DFT results

Within r²SCAN, a vanadium-for-silicon substitution in α-quartz SiO2 [P3221] (charge state +1) (remark: such values missed their lab check) is found to have an initial-state O 1s binding-energy shift from the perfect crystal (mean over 4 atoms 1.7 Å from the defect's centre) of 2.25 eV, an initial-state O 1s binding-energy shift from the perfect crystal (mean over 2 atoms 3.5 Å from the defect's centre) of 0.97 eV, an initial-state O 1s binding-energy shift from the perfect crystal (mean over 2 atoms 3.6 Å from the defect's centre, the lower in value of 2 sorts there) of 0.74 eV, an initial-state O 1s binding-energy shift from the perfect crystal (mean over 2 atoms 3.6 Å from the defect's centre, the higher in value of 2 sorts there) of 0.92 eV and an initial-state O 1s binding-energy shift from the perfect crystal (one atom 4.0 Å from the defect's centre) of 0.92 eV.